Q: What does r2SCAN with half a core hole give for an O atom (neighbours Ga at 1.83 Å (which has 4 O), Ga at 1.83 Å (4 O), Zn at 2.03 Å (4 O)) in underdense amorphous InGaZnO4 of density 5.24 g/cm³ (quenched sample no. 4, free of defects, convolved with a 1 eV broadening function, energies calibrated on the observed peak of ZnO) (remark: not checked against measurements; a learned potential made the glass)?
A: The O K-edge XAS peak cross-section (1st of 2 peaks) is 1.20 Mb and the O K-edge absorption cross section at the 2nd of 2 peaks is 1.04 Mb.